When ordered FeRh3Al0.5Ga1.5 (space group I4mm) is calculated with PET-OMat-S (machine-learned potential), the transverse speed of sound in a polycrystal is 2.757 km/s and the elastic Debye temperature is 383.7 K.

When RhW2C (space group P6_3/mmc) is calculated with r2SCAN meta-GGA, the resistivity from phonons at 300 K (in the basal plane) is 25.70 μΩ cm, the resistivity from phonons at 300 K (along c) is 26.65 μΩ cm, the electron-phonon coupling constant λ is 0.729 and the electrons' mean free path at 300 K is 3.429 nm.

We ran GGA-PBEsol on Ir2Mn (space group Cmmm) and found that its volume is 13.2 Å³ per atom.

When Sc2In2AlN5 (space group R-3m) is calculated with HSE06 hybrid DFT, the computed band gap is 2.58 eV.

When LaSeS (space group Cm) is calculated with DFT-LDA (remark: doubtful: it includes the strain energy of another functional's geometry), the energy of mixing from LaSe2 and LaS2 in the Immm structure is 15.50 meV/atom.

When Cu2ScYGe2 (space group P3m1) is calculated with SevenNet-l3i5 (machine-learned potential), the volume is 17.9 Å³ per atom.

When ordered Rb0.5Cs0.5InSe2 (space group P-6m2) is calculated with PET-OMAD-S (machine-learned potential), the lowest optical phonon at the zone centre (negative if imaginary) is 31.71 cm⁻¹.

When Hf2S3Se (space group Pm) (-2.25% biaxial strain in the (100) plane) is calculated with HSE06+D3, the lowest optical phonon at the zone centre (negative if imaginary) is 60.39 cm⁻¹.